Mn3Cu4Ge2 (P-62m), (10-10) surface, 17.9 Å film | HISS | net magnetic moment μ 1.37 μB per atom
FePt2Ni intermetallic, slab cut parallel to the (100) plane, about 9 Å thick | rev-vdW-DF2 | net magnetic moment μ 1.10 μB per atom
monoclinic Co2PtNi3Al6 intermetallic (P2/m), (100) face, 12.2 Å film | r²SCAN | net magnetic moment μ 0.18 μB per atom
tetragonal neodymium titanium germanide (NdTiGe) (P4/nmm) | r²SCAN | net magnetic moment μ 1.70 μB per atom
orthorhombic CoIn2 intermetallic (Fddd), (100) face, 6.4 Å film | GGA-PBEsol | net magnetic moment μ 0.24 μB per atom
monoclinic MnFe2Ni3 intermetallic (C2/m), (100) face, 7.4 Å film | SOGGA | net magnetic moment μ 1.86 μB per atom
monoclinic cobalt pyrophosphate (P2_1/c), (010) face, 4.8 Å film | r²SCAN (remark: not the ground state) | net magnetic moment μ 0.55 μB per atom
monoclinic lanthanum copper fluoride (LaCu2F6) (C2/m), (110) face, 14.7 Å film | r²SCAN | net magnetic moment μ 0.11 μB per atom
tetragonal DyAu2Al2 intermetallic (P4/nmm) | GGA-PBEsol | net magnetic moment μ 0.94 μB per atom
MnNi5 intermetallic, slab cut parallel to the (10-10) plane, about 7 Å thick ({11-20} on the underlying hexagonal axes), with Pt for the outermost Ni | HSE | net magnetic moment μ 1.27 μB per atom
Rh3Ni4, (001) film, about 12 Å thick ({100} on the underlying cubic axes) | GGA-PBEsol (remark: doubtful) | net magnetic moment μ 0.71 μB per atom
monoclinic potassium iron nickel chloride (K2FeNiCl6) (C2) | HSE | net magnetic moment μ 0.60 μB per atom